| Compound | Space group | Case | Theory | Mean nearest-neighbour (NN) spacing [Å] | Slab thickness between the outermost nuclei [Å] | Shortest interatomic distance [Å] |
|---|---|---|---|---|---|---|
| Pd5Se | C2/m, monoclinic | (100)-oriented surface, 11.5-Å-thick slab | r2SCAN meta-GGA | 2.508 | 10.36 | 2.339 |
| B2 AgCd | - | (110)-oriented surface, 14.1-Å-thick slab | r2SCAN meta-GGA | 2.915 | 12.45 | 2.906 |